First-principles data

| formula | method | remark | distance to the nearest W atom (at the easiest hop's saddle) [Å] | height above the clean surface's outermost atom (at the easiest hop's saddle) [Å] | Bader charge (at the easiest hop's saddle) [e] | magnitude of its Hirshfeld spin moment (at the easiest hop's saddle) [μB] |
|---|---|---|---|---|---|---|
| a single Cu adatom on W(110) with Ti in a quarter of its top layer | r²SCAN+rVV10 | the added element's arrangement is assumed | 2.44 | 1.94 | -0.29 | 0.00 |